DFT results

Task: estimate the DFT-HSE06 result for Sr substituting for Ba in Ruddlesden-Popper Ba2SnO4 (I4/mmm) (1 in 10).
Answer: calculated largest energy gap near the Fermi level 4.463 eV and calculated E_LUMO − E_HOMO 4.463 eV